First-principles data

With r2SCAN, we obtain for Ba4LuPt3O12 (barium lutetium platinum oxide) (#12) an electrons per atom (filled shells, Ba 5p) of 5.9, a band centre from the Fermi level (filled shells, Ba 5p) of -11.52 eV, an electrons per atom (filled shells, Lu 5d) of 1.4, a band centre from the Fermi level (filled shells, Lu 5d) of -3.29 eV, an electrons per atom (filled shells, Lu 4f) of 14 and a band centre from the Fermi level (filled shells, Lu 4f) of -2.20 eV.

With r2SCAN, we obtain for the La-Au-In-Ga compound LaAuInGa (#216) an electrons per atom (filled shells, Ga 4p) of 1.8 and a band centre from the Fermi level (filled shells, Ga 4p) of -2.62 eV.

Calculations on Sc6MoAs2 (scandium molybdenum arsenide) (#189) with r2SCAN yield an electrons per atom (filled shells, As 4p) of 4.2 and a band centre from the Fermi level (filled shells, As 4p) of -3.54 eV.

With r2SCAN, we obtain for the Ni-Pt-Ga compound Ni8Pt3Ga (#8) an electrons per atom (filled shells, Ga 4p) of 2.5 and a band centre from the Fermi level (filled shells, Ga 4p) of -4.82 eV.